Boltzmann equation in the hybrid HSE06 predicts that V2SiO5 (Fddd, no. 70) (temperature: 600) has a mean width of the phonons, as a share of their frequency, at 600 K by the Boltzmann equation in HSE06 of 2.92 % and a share of the lattice thermal conductivity that is tunnelling between modes at 600 K by the Boltzmann equation in HSE06 of 14.88 %.
Boltzmann equation in the hybrid HSE06 gives MgCrP2O7 (C2, no. 5) (temperature: 600) a mean width of the phonons, as a share of their frequency, at 600 K by the Boltzmann equation in HSE06 of 11.62 %.